F-43m LiZnP(110) on P42/mnm SnO2(100) was studied in r2SCAN+rVV10, where its work of separation W_sep equals 1.05 J m⁻², its shortest distance across the interface equals 1.68 angstrom and its potential step due to the interface dipole equals -1.80 eV.

Within HSE06 with r2SCAN's spin-orbit shift, Bi₂Te₂Se/phosphorene bilayer is found to have a calculated band gap of phosphorene of 1.55 eV.

Within r2SCAN+rVV10, SnO₂ (110) with a Na₂O (111) overlayer, coincidence cell 4 is found to have a work of separation W_sep of 0.696 J m⁻², a shortest distance across the interface of 2.20 angstrom and a potential step due to the interface dipole of -2.76 eV.

Within r2SCAN+rVV10, monoclinic Ca₃Al₂As₄ (No. 15) is found to have an interfacial adhesion work W_adh with Ag(001) at the r²SCAN+rVV10 level of 0.97 J m⁻², an Ag(001) interface energy σ_int from r2SCAN+rVV10 of 1.00 J m⁻² and a ratio of work of adhesion to work of cohesion for the interface with Ag(001) (DFT, r2SCAN+rVV10) of 0.38.